{"compound": "a shorted capacitor of wurtzite AlN (0001) between Pt(111) electrodes", "system": "8 cation planes thick, fcc Pt strained to fit the film, abrupt single-domain model, with 2/3 N added for each outermost cation at its top interface, polarized away from the top interface", "method": "PBEsol on r2SCAN+rVV10 geometries", "remark": "not checked against measurements; an electrode reconstructed; an electrode reconstructed in the reference capacitor; includes any change in the interface's reconstruction", "uncorrected reaction energy for N uptake by the stoichiometric interface from N₂ at 0 K [eV per N added]": 1.69}
{"compound": "protonolysis channel of the gas-phase YCl₃ + (CH₃)₃CNH₂ reaction leading to Y((CH₃)₃CNH)Cl₂ + HCl", "method": "CCSD(T)//ωB97X-D3(BJ)", "remark": "the same calculation in ωB97M-V missed its lab check on transition metals' reaction enthalpies", "ΔH of reaction at 298 K [kJ/mol]": 100.8}